Calculations on the first transition state in the aqueous cleavage of the Si-O bond of Si(CH3)F2-OSiH3 (a cluster model of a low-k organosilicate) by acid hydrolysis with H3O⁺ (3 further explicit waters, etchant at 1 mol/L, associative path; at this point: Si-O forms) with ωB97M-V/SMD//B3LYP-D4 yield a WBI(Si–O_leaving) of 0.70, a q_IAO(central Si) of 1.90 e, an IAO charge on the leaving O of -0.99 e and a Wiberg index for the partially formed Si-O bond of 0.19.
With ωB97M-V/SMD//B3LYP-D4, we obtain for the fifth transition state in the aqueous cleavage of the Si-O bond of Si(NH2)3-OSiH3 (a cluster model of silicon oxynitride) by H2PO4⁻ (3 further explicit waters, etchant at 1 mol/L, associative path; at this point: H transfer) a WBI(Si–O_leaving) of 0.56, a q_IAO(central Si) of 1.74 e and an IAO charge on the leaving O of -1.04 e.
With ωB97M-V/SMD//B3LYP-D4, we obtain for the third transition state in the aqueous cleavage of the Si-O bond of SiF3-OZr(OH)3 (a cluster model of a silicate of Zr) by HF with H3O⁺ (3 further explicit waters, etchant at 1 mol/L, its parts already together, associative path; at this point: Si-O forms) a WBI(Si–O_leaving) of 0.59, a q_IAO(central Si) of 2.06 e, an IAO charge on the leaving O of -0.83 e and a Wiberg index for the partially formed Si-O bond of 0.05.
Calculations on the fourth intermediate in the aqueous cleavage of the Si-O bond of SiF3-OAl(OH)2(H2O) (a cluster model of a silicate of Al) by F⁻ (3 further explicit waters, etchant at 1 mol/L, associative path; at this point: adduct) with ωB97M-V/SMD//B3LYP-D4 yield a WBI(Si–O_leaving) of 0.39, a q_IAO(central Si) of 1.98 e and an IAO charge on the leaving O of -0.86 e.
Calculations on the third intermediate in the aqueous cleavage of the Si-O bond of Si(OH)3-OAs(OH)2 (a cluster model of arsenic-doped oxide) by HF with HCl (3 further explicit waters, etchant at 1 mol/L, its parts already together, associative path; at this point: adduct) with ωB97M-V/SMD//B3LYP-D4 yield a WBI(Si–O_leaving) of 0.41, a q_IAO(central Si) of 1.92 e, an IAO charge on the leaving O of -0.78 e and a WBI(Si–F, new bond) of 0.52.
With ωB97M-V/SMD//B3LYP-D4, we obtain for the intermediate in the aqueous cleavage of the Si-O bond of Si(OH)2-O in the ring Si(OH)2O(SiH2O)2 (a cluster model of strained SiO2) by water (helped by NH3) (3 further explicit waters, etchant at 1 mol/L, associative path; at this point: adduct) a WBI(Si–O_leaving) of 0.65, a q_IAO(central Si) of 1.85 e and an IAO charge on the leaving O of -1.02 e.
Calculations on the second transition state for cleavage of the Si–O bond in the SiO2 cluster model Si(OSiH3)2(OH)-OH by H2PO4⁻ in water (3 further explicit waters, etchant at 1 mol/L, associative path; at this point: H transfer) with ωB97M-V/SMD//B3LYP-D4 yield a WBI(Si–O_leaving) of 0.48, a q_IAO(central Si) of 1.86 e and an IAO charge on the leaving O of -0.80 e.
Calculations on the first-formed intermediate in the aqueous reaction of H3PO4 with the SiO2 model cluster Si(OH)3-OSiH3 that cleaves the silicon–oxygen bond (1 further explicit water, etchant at 1 mol/L, associative path; at this point: adduct) with ωB97M-V/SMD//B3LYP-D4 yield a WBI(Si–O_leaving) of 0.61, a q_IAO(central Si) of 1.88 e and an IAO charge on the leaving O of -1.04 e.
With ωB97M-V/SMD//B3LYP-D4, we obtain for the second transition state in the aqueous cleavage of the Si-O bond of SiH(CH3)2-OSiH3 (a cluster model of a silylated oxide or low-k film) by water (helped by H3PO4) (3 further explicit waters, etchant at 1 mol/L, associative path; at this point: Si-O breaks and H transfer) a WBI(Si–O_leaving) of 0.19, a q_IAO(central Si) of 1.35 e and an IAO charge on the leaving O of -0.87 e.
With ωB97M-V/SMD//B3LYP-D4, we obtain for the second transition state (TS2) in the mechanism by which HF cleaves the Si–O bond of Si(OH)F2-OSiH3 (a cluster representing SiO2) in water (4 further explicit waters, etchant at 1 mol/L, associative path; at this point: Si-O breaks and H transfer) a WBI(Si–O_leaving) of 0.14, a q_IAO(central Si) of 2.08 e and an IAO charge on the leaving O of -0.90 e.
Calculations on the first transition state in the wet etching of SiO2 by F⁻(aq), modeled as Si-O bond breaking in the SiF3-OSi(OH)3 cluster (4 further explicit waters, etchant at 1 mol/L, associative path; at this point: Si-F forms) with ωB97M-V/SMD//B3LYP-D4 yield a WBI(Si–O_leaving) of 0.80, a q_IAO(central Si) of 2.11 e, an IAO charge on the leaving O of -1.02 e and a Wiberg index for the partially formed Si-F bond of 0.09.
Calculations on the first intermediate in the aqueous cleavage of the Si-O bond of SiF3-OSi(CH3)3 (a cluster model of a silylated oxide or low-k film) by water (3 further explicit waters, in pure water, associative path; at this point: adduct) with ωB97M-V/SMD//B3LYP-D4 yield a WBI(Si–O_leaving) of 0.71.
With ωB97M-V/SMD//B3LYP-D4, we obtain for the first intermediate in the aqueous cleavage of the Si-O bond of SiF3-OGa(OH)2(H2O) (a cluster model of a silicate of Ga) by water (helped by H3PO4) (3 further explicit waters, etchant at 1 mol/L, associative path; at this point: adduct) a WBI(Si–O_leaving) of 0.77, a q_IAO(central Si) of 2.01 e and an IAO charge on the leaving O of -1.00 e.
With ωB97M-V/SMD//B3LYP-D4, we obtain for the third transition state in the aqueous cleavage of the Si-O bond of Si(CH3)2(OH)-OH (a cluster model of a low-k organosilicate) by water (3 further explicit waters, in pure water, associative path; at this point: H transfer) a WBI(Si–O_leaving) of 0.50, a q_IAO(central Si) of 1.67 e and an IAO charge on the leaving O of -0.90 e.